Calculated properties

The initial uptake of (1,3-cyclohexadiene)(p-cymene)ruthenium after the inhibitor aniline (100 Pa; a full layer wherever it stays) on bare Ru(0001) vs. a-SiO2 (4.1 OH/nm²) (precursor partial pressure 10 Pa) was studied in transition-state theory on optB88-vdW//r2SCAN+rVV10 (no better than guessing on published processes) (remark: r2SCAN+rVV10 missed its lab check on sticking probabilities; first steps on ideal surfaces, not a film's selectivity; one patch of a glass that a learned potential made; the limits are for a further step that takes 1 s or no time; the slab has a lower form; this approach missed its lab check on selectivity; uptake on Ru(0001) may be too high; uptake on SiO2 may be too low), where its lower bound on log10(r_uptake on Ru(0001) / r_uptake on SiO2) at 150 °C equals -1.3, its lower bound on log10(r_uptake on Ru(0001) / r_uptake on SiO2) at 250 °C equals -2.3, its lower bound on log10(r_uptake on Ru(0001) / r_uptake on SiO2) at 350 °C equals -2.6, its upper bound for the uptake rate on Ru(0001) relative to that on SiO2, as log10, at 150 °C equals 2.8, its upper bound for the uptake rate on Ru(0001) relative to that on SiO2, as log10, at 250 °C equals 4.9 and its upper bound for the uptake rate on Ru(0001) relative to that on SiO2, as log10, at 350 °C equals 5.7.